Formula; Symmetry; Case; Method; Remark; Result
SnSiO4; Cmmm; neutral Sn vacancy, under +2% of biaxial strain in the (001) plane ({001} on the underlying tetragonal axes), 24-atom cell, from the pure elements; r²SCAN; doubtful: it includes the strain energy of another functional's geometry; E_form 10.66 eV
YNbO4; P21; (100) surface, 10.2 Å film; HSE06+D3(BJ)-ATM; -; ionization potential 7.85 eV
WPtTe4; P21/m; -; r²SCAN; doubtful: it includes the strain energy of another functional's geometry; formation enthalpy -0.20 eV per atom
rutile titanium dioxide; P42/mnm; N_O, on 1 of 16 sublattice sites; GGA-PBEsol; -; ΔE_sub 4.97 eV
Sr2TiSnO6; I4/m; Ca_Sr, on 1 of 8 sublattice sites; GGA-PBE; -; "a 5.638 angstrom; length of lattice vector c 8.107 angstrom; ⟨d_NN⟩ (dopant site, 12-fold coordination) 2.818 angstrom; relative change in mean atomic volume -0.696 %"
HfIr3; Pm-3m; (111) surface, 9.1 Å film; r²SCAN; -; workfunction 4.82 eV
ε-iron monosilicide; P213; Si_Fe^{0}, supercell size: 32 atoms, chemical potential limit: Si-rich; MACE-MPA-0 (machine-learned potential); -; E_form 0.50 eV
Hf4ZrSe10; C2/m; two-dimensional crystal, 1 layer thick; r²SCAN+D3(BJ); -; cleavage energy 0.34 J m⁻²
SnGeSb2Se2Te3; Cm; (010) facet, film thickness 5.9 Å; rev-vdW-DF2; -; calculated minimum vertical band gap 0.816 eV
CrOCl; Pmmn; -; GGA-PBE; -; "directionally averaged hole effective mass (harmonic mean) 0.958 mₑ; largest local spin magnetic moment μ_spin 3.057 Bohr magnetons"
Nb4CN2; I-4m2; (100) facet, film thickness 8.8 Å; r²SCAN+SOC; -; calculated band gap 0.00 eV
aluminum selenide; Cc; Sb_Se (site 1 of 3), 16.7% Sb substitution; r²SCAN+rVV10; -; largest local spin magnetic moment μ_spin 0.320 Bohr magnetons